Crystal, Case, Functional, Remark, Activation energy of the vacancy hop relative to Ti's own (barrier difference less binding) [eV]
La at an Ti site in a-TiSi, mean over sites, DFT-r2SCAN, not checked against measurements; a learned potential made the glass; some hops differ from the host atom's; only 1 site gave a value; sites were chosen for an easy hop of the host's atom, -1.51
Ru at an Ti site in a-Ti₄₂Si₈N₅₀, mean over sites, RPBE on r²SCAN geometries, not checked against measurements; a learned potential made the glass; some hops don't start from their lowest state; the electronic state varies in some hops; other atoms move most in some hops; some hops differ from the host atom's; sites were chosen for an easy hop of the host's atom, 0.08
Be at an Ti site in a-TiB₂, mean over sites, DFT-r2SCAN, not checked against measurements; a learned potential made the glass; some hops differ from the host atom's; some hops end in hardly any well; sites were chosen for an easy hop of the host's atom, -1.30
Au on Ti's site in amorphous Ti42Si8N50, mean over sites, RPBE on r²SCAN geometries, not checked against measurements; a learned potential made the glass; some hops don't start from their lowest state; other atoms move most in some hops; only 1 site gave a value; sites were chosen for an easy hop of the host's atom, 0.78